amorphous HfO2 film surface with an areal OH density of 6.7/nm², reaction O-H* + Hf(NMe2)4 → O-Hf(NMe2)3* + HNMe2 (Hf(NMe2)4 = tetrakis(dimethylamido)hafnium) at a full inhibitor layer of (3-aminopropyl)triethoxysilane (bound by APTES + H* → SiC7H18NO2* + C2H6O; 1.7 per nm²), less one molecule per cell,, 1.19 nm² supercell, gas pressure 10 Pa
functional: transition-state theory on optB88-vdW//r2SCAN+rVV10
remark: not checked against measurements; one patch of a glass that a learned potential made; the reference layer relaxed to a lower form; with estimated vibrations
E_a(from adsorbed state, 250 °C) in the Arrhenius rate law: 0.33 eV
log10 of the rate constant from the adsorbed state in s⁻¹ at 250 °C: 10.0
common logarithm of the rate coefficient for the reverse process (per second) at 250 °C: 8.4
log10 of the probability of reaction per gas-surface collision at 250 °C: 0.0